DFT results

## additional hafnium atom in the amorphous TiN matrix, geometry-optimized from the largest cavities, site average
PBEsol on r2SCAN geometries results
remark: the same calculation in r2SCAN missed its lab check; a learned potential made the glass; single hops understate the barrier to diffusion
activation energy of the lowest-barrier elementary jump: 1.60 eV

## additional rhenium atom in the amorphous Hf41Si11N48 matrix, geometry-optimized from the largest cavities, site average
PBEsol on r2SCAN geometries results
remark: the same calculation in r2SCAN missed its lab check; a learned potential made the glass; single hops understate the barrier to diffusion
activation energy of the lowest-barrier elementary jump: 1.62 eV
saddle-point solution energy of the lowest-barrier hop vs. bulk Re: 2.62 eV

## additional rhenium atom in the amorphous Ru37Ta37N26 matrix, geometry-optimized from the largest cavities, site average
r2SCAN results
remark: this method missed its lab check; a learned potential made the glass; single hops understate the barrier to diffusion
activation energy of the lowest-barrier elementary jump: 1.54 eV
saddle-point solution energy of the lowest-barrier hop vs. bulk Re: 3.19 eV

## additional niobium atom in the amorphous Ru72B28 matrix, geometry-optimized from the largest cavities, site average
r2SCAN results
remark: this method missed its lab check; a learned potential made the glass; other atoms move most in some hops; single hops understate the barrier to diffusion
activation energy of the lowest-barrier elementary jump: 2.40 eV